## C7H10N6O8 [C2/c]
DFT-HSE06 results
theoretical band gap: 4.97 eV

## Pb3O2I2 [Pnma]
DFT-HSE06 results
theoretical band gap: 2.90 eV

## rubidium thallium uranium bromide RbTlUBr6 [P-31c]
DFT-HSE06 results
theoretical band gap: 2.96 eV

## Ba3FeRu2O9 [P63mc]
DFT-HSE06 results
theoretical band gap: 0.00 eV

## Ba3Sr7 intermetallic [Amm2]
DFT-r2SCAN results
theoretical band gap: 0.00 eV

## FeCuP2O7 [P1]
DFT-HSE06 results
theoretical band gap: 0.72 eV

## lithium indium tin chloride LiInSnCl4 [P21/m]
r2SCAN+rVV10 results
theoretical band gap: 3.01 eV

## Ca2H2(CN2) [P-3m1]
DFT-HSE06 results
theoretical band gap: 4.03 eV

## NaBaFe2F9 [P21/c]
DFT-HSE06 results
theoretical band gap: 5.27 eV

## barium actinium platinum oxide BaAc2PtO5 [P4/mbm]
DFT-HSE06 results
theoretical band gap: 3.61 eV

## strontium silver germanide SrAgGe [P-6m2]
DFT-r2SCAN results
theoretical band gap: 0.00 eV

## cesium niobium telluride Cs2NbTe3 [Cmcm]
DFT-HSE06 results
theoretical band gap: 1.38 eV

## rubidium sodium cobalt fluoride Rb2NaCoF6 [Immm]
DFT-HSE06 results
theoretical band gap: 4.09 eV

## KCaBeCl5 [C2/c]
DFT-HSE06 results
theoretical band gap: 7.10 eV

## CuV3(PO4)4 [Pm]
DFT-HSE06 results
theoretical band gap: 1.60 eV

## magnesium manganese selenide Mg5MnSe6 [C2/m]
DFT-HSE06 results
theoretical band gap: 2.52 eV